compound; symmetry; system; functional; result
Li2Si; R-3m, rhombohedral; substitutional cadmium impurity at the lithium site (Cd_Li) (11-fold site), on 1 of 16 sublattice sites; DFT-PBEsol; "cell parameter a 4.351 Å; unit cell dimension c 18.27 Å; mean distance between the dopant and its 11 nearest neighbours 2.893 Å; change in average atomic volume -0.033 %"
Mo2CuNiAl8; P4/mmm, tetragonal; -; SevenNet-l3i5 (machine-learned potential); bulk modulus 112 GPa